Simulation summary

Within PET-MAD-S 1.6 (machine-learned potential), the (110) surface of TiNb2Cu in P4mm (9.2 Å film) is found to have a γ_surf of 2.1 J/m².
O8SiSn3 in P3 was studied in r2SCAN-L, where its volume equals 21 Å³ per atom.
Mg2Zn3S4Se in I-4m2 was studied in r2SCAN+D3(BJ), where its reciprocal of the direction-averaged inverse hole effective mass equals 0.528 m_e.
Within PBEsol, the (100) surface of AgInS2 in Pna21 (14.0 Å film) is found to have a conduction band minimum below the vacuum level of 5.0 eV.
Within mBEEF, bismuth on the barium site (Bi_Ba) in Ba2LaTaO6 (barium lanthanum tantalum oxide) in R-3 (1 out of 6) is found to have a M_tot per cell of 1 Bohr magnetons and a max. atomic spin moment m_s of 0.443 Bohr magnetons.
Within r2SCAN, phosphorus on the carbon site (P_C) (5-fold site) in Mg2C3 (magnesium carbide) in C2/m (1 out of 24) is found to have a substitution energy E_sub of 1.2 eV.
Within r2SCAN, titanium on the niobium site (Ti_Nb) (6-fold site) in Nb3B2 (niobium boride) in P4/mbm (1 out of 18) is found to have a substitution energy E_sub of 0.2 eV.
A (110) film of Mg2Sc3Ni2 (about 11 Å thick (on the ordered crystal's own axes), with Li for the outermost Mg) was studied in HSE06, where its calculated bandgap equals 0.0 eV.
Cd substituting for Ga in Sc2Ni4GaGe3 in P-4m2 (1 in 4) was studied in PBEsol, where its substitution energy E_sub equals 1.4 eV.
A neutral scandium-on-tellurium antisite defect (Sc_Te) in Sc6RhTe2 (scandium rhodium telluride) in P31m (27-site supercell) was studied in r2SCAN, where its D(E) averaged from about 0.4 eV below to about 0.4 eV above E_F equals 0.925 states/eV per atom.
Indium on the magnesium site (In_Mg) in MgZrCo4 intermetallic in F-43m (1 out of 4) was studied in r2SCAN, where its substitution energy E_sub equals -0.2 eV.
Neutral boron at an interstitial site (B_i) in WPt6Ni intermetallic in P4/mmm (32-site supercell) was studied in r2SCAN, where its displacement d_max of the most displaced host atom equals 0.115 angstrom.
A neutral As-on-Ga antisite (site 2 of 2) in Ga2NAs in Pmc21 (32-atom cell) was studied in LDA, where its D(E) averaged from about 0.4 eV below to about 0.4 eV above E_F equals 0.041 states/eV per atom.
A slab model of the (100) surface of BeZn2Te3 (beryllium zinc telluride) (slab thickness ca. 8 Å, Miller indices {110} in the underlying cubic lattice, S substitution at the outermost Te positions) was studied in r2SCAN, where its valence band maximum below the vacuum level equals 5.6 eV.
Zr4NiCu intermetallic in P4/mcc was studied in HISS+SOC, where its D(E) averaged from about 0.4 eV below to about 0.4 eV above E_F equals 0.822 states/eV per atom.
Within HISS, the (110) facet of Fr2TlAlF6 (francium thallium aluminum fluoride) in Fm-3m (t_film = 12.9 Å) is found to have a calculated bandgap of 6.3 eV.